HSE06 hybrid DFT gives a pair made of an Al-for-La substitution and interstitial O in hexagonal La2O3 [P-3m1] (charge +1, spin 1/2, about C1 symmetry, nucleus: O with 1 O at 1.34 Å and 3 La at 2.57 to 3.18 Å, part of the defect and with the most spin) a net p spin on the atom (in its PAW sphere) of 0.485 electrons.

rev-vdW-DF2 gives solid In2(dmae)2(Me)4 (molecular crystal, space group Pna21) a mean In-O bond length of 2.232 Å, a mean In-C bond length of 2.178 Å, a mean In-N bond length of 2.570 Å, a shortest intermolecular C-H contact of 2.74 Å, a shortest intermolecular H-H contact of 2.22 Å and a shortest intermolecular O-H contact of 2.80 Å.

DD-PBE0 on HSE06 geometries gives a pair made of a F-for-O substitution and a P-for-Si substitution in HfO4Si [I4_1/amd] (charge -1, spin 1/2, about C1 symmetry, nucleus: O with 1 Si at 1.66 Å and 2 Hf at 2.07 to 2.28 Å, 2.87 Å from the atom with the most spin) (remark: this charge is never the stable one) an isotropic ¹⁷O hyperfine coupling a of -12.7 MHz, an axial ¹⁷O hyperfine coupling b (A∥ = a + 2b) of -1.93 MHz, a quadrupole coupling eQVzz/h of ¹⁷O of 3.25 MHz and a net spin on the atom (in its Voronoi cell) of 0.015 electrons.

HISS gives a pair made of a P-for-C substitution and interstitial C in 4H-CSi (at the h site of C, total magnetic moment 0 μ_B for q = +1 and 1 μ_B for q = 0) (remark: may be a broken-symmetry spin state; it has rearranged away from the named sites; the carrier moves to other atoms on the way, and a lower barrier may exist; one vibration describes it poorly; such barriers missed their lab check, and real ones can be far lower) a classical capture barrier from the configuration-coordinate curves (hole capture at charge 0) of 1.48 eV.

LAK on r2SCAN geometries predicts that ZnSe:Li (F-43m, N_Li = 3.4×10²⁰ cm⁻³, 1.56% of Zn sites) (periodically repeated neutral dopants, lattice constants fixed at the undoped r2SCAN values, no SOC) (remark: the same calculation in HSE06 missed its lab check) has a calculated change in the band gap on doping (between the host-like band edges) of 0.013 eV.

RPBE//rev-vdW-DF2 gives N2O adsorbed on the (0001) surface of Ru precovered with 3.1 Me-amd per nm² (1.59 nm² cell, Me-amd: N,N'-dimethylacetamidinate) (remark: a rough estimate, and no saddle) an energy to press the molecule through the layer, relative to the gas of 0.97 eV.

PBEsol ΔSCF on r2SCAN+rVV10 geometries gives a Si atom (bonded to 3 H and Si; 2.2 Å above the adsorbate-free surface's top heavy atom) of intact adsorbed Si2H6 on monoclinic HfO2 (-111) surface after fluorination (18.3 × 10¹⁴ F atoms/cm²) (adsorbed at a surface density of 0.76 × 10¹⁴ per cm²) (remark: its lab check passed, but had no case like this; the surface is metastable, as it has a lower form) a core-level Si 2p3/2 binding energy (from the vacuum level of the adsorbate-free surface, calibrated to one measured line) of 106.33 eV.

LAK on r2SCAN geometries predicts that a Zn atom (bonded to 4 O; 3.01 Å from the defect) at an O vacancy holding one H (charge -1; as H on metal; the missing O was bonded to 1 In, 1 Ga and 1 Zn; nearest metals Zn at 2.2 Å, Ga at 2.2 Å, In at 2.5 Å, Ga at 2.8 Å and Zn at 3.1 Å) in amorphous indium gallium zinc oxide with an atomic ratio of In:Ga:Zn = 1:4:1 (remark: such values missed their lab check; a learned potential made the glass; it may ionize in a larger cell; metals trap two of the electrons, and in HSE06 such forms are almost never as stable as charge +1) has a quadrupole coupling C_Q of ⁶⁷Zn of 10.5 MHz.

RPBE on rescaled PBEsol geometries gives a freestanding 0.79 nm (0001) film of Co [P6_3/mmc] (4 atomic planes, ordered array of 9.6 Cl adatoms per nm² on the upper surface, at 300 K, current flow in the [11-20] direction) (remark: not checked against measurements; a lower magnetic state may have been missed; the adsorbed atoms are so close that they probably repel and overlap) a ballistic conductance per width of 9.11 G₀/nm, a ballistic conductance per cross-sectional area of 0.869 ×10¹⁵ S/m², a ratio to the bulk's ballistic conductance per area of 0.816, a ratio to the bulk's conductivity (at the same constant relaxation time) of 0.733, a share of the ballistic conductance in the majority spin channel of 50 % and a ratio to the clean film's ballistic conductance (along the same crystal direction) of 0.779.

optB88-vdW//rev-vdW-DF2 gives the reaction Mo(N(CH3)2)4(g) + 24/13 SiH4(g) → Mo(s) + 24/13 SiH3N(CH3)2(g) + 24/13 HN(CH3)2(g) + 4/13 C2H6(g) + 2/13 N2(g) (remark: this method missed its lab check, putting depositions too far uphill) an electronic reaction energy of -1.99 eV, a reaction free energy with each gas at 1 bar (200 °C) of -2.92 eV, a reaction free energy with each gas at 1 bar (300 °C) of -3.15 eV and a reaction free energy with each gas at 1 bar (400 °C) of -3.38 eV.

PBEsol on HSE06 geometries gives a pair made of a Li-for-Ga substitution and a missing O atom in beta-Ga2O3 (charge +2, spin 1, on the Ga site with 4 O at a mean 1.84 Å and the O site with 3 Ga at a mean 1.91 Å, about Cs symmetry, nucleus: O with 1 Li at 1.84 Å and 2 Ga at 1.89 to 2.02 Å, with the most spin, mean of 2 alike) an isotropic ¹⁷O hyperfine coupling a of -14.9 MHz, an axial ¹⁷O hyperfine coupling b (A∥ = a + 2b) of -46.0 MHz, a quadrupole coupling eQVzz/h of ¹⁷O of -7.52 MHz and a net spin on the atom (in its Voronoi cell) of 0.605 electrons.

r2SCAN meta-GGA gives an O atom (bonded to 2 In and 1 Zn; 2.97 Å from the defect) at an O vacancy (charge 0; the missing O was bonded to 2 Ga and 1 Zn; nearest metals Ga at 0.9 Å, Ga at 2.0 Å, Zn at 2.2 Å, Zn at 2.9 Å and Ga at 3.2 Å) in amorphous indium gallium zinc oxide with an atomic ratio of In:Ga:Zn = 2:3:1 (remark: not checked against measurements; a learned potential made the glass; includes a lasting rearrangement of the glass; with the core hole its sign may differ) an initial-state O 1s binding-energy shift (relative to its element's mean in the defect-free film) of -0.39 eV and an initial-state O 1s binding-energy shift (relative to the same atom without the defect) of 0.17 eV.

HSE06 on r2SCAN geometries predicts that a Ga atom (bonded to 4 O; 3.41 Å from the defect) at interstitial H (charge -1; as a hydroxyl; nearest metals Zn at 2.5 Å, Zn at 2.6 Å, In at 2.7 Å, In at 2.8 Å and In at 3.1 Å) in amorphous indium gallium zinc oxide with an atomic ratio of In:Ga:Zn = 1:3:6 (remark: such values missed their lab check; a learned potential made the glass; metals trap two of the electrons, and in HSE06 such forms are almost never as stable as charge +1) has a quadrupole coupling C_Q of ⁷¹Ga of -23.1 MHz.

HSE06 ΔSCF gives an O atom (bonded to 1 Zr at 2.05 Å, 2 Hf at 2.08 to 2.20 Å and 1 La at 2.73 Å; bonded to the added La; 2.8 Å into the orthorhombic Hf0.5Zr0.5O2 from the interface) at an O vacancy with 2 La in place of Zr and Hf beside it (charge 0; 0.8 Å into the orthorhombic Hf0.5Zr0.5O2 from the interface) in a stack of o-phase Hf0.5Zr0.5O2(100) on an amorphous SiO2 layer (remark: atoms' shifts narrowly missed their lab check; one small model of the interface; the alloy is an ordered stand-in) a core-level O 1s binding-energy shift (relative to the mean line inside the orthorhombic Hf0.5Zr0.5O2 without the defect) of -0.24 eV.

r2SCAN+rVV10 predicts that the etch step (*Si)(*SiF)SiF2 + Cl(g) → (*Si)SiClF2 + *SiF• (Cl• breaking the Si-Si chain bond; once the site has reacted with 1 F2) on Si(110), with one F on each top Si atom (1.25 nm² cell) (remark: not checked against measurements; without the halogen atom's spin-orbit coupling) has a reaction energy (from the separated reactants to the product) of -1.88 eV.

r2SCAN meta-GGA gives Cu substitution for Ni at the (111) TB in MnP-type NiSi (solute on the Ni site 2.5 Å away from the interface plane, boundary area of 1.14 nm² per solute atom) (remark: not checked against measurements) a segregation energy from a substitutional site in bulk NiSi (negative if bound) of -0.09 eV.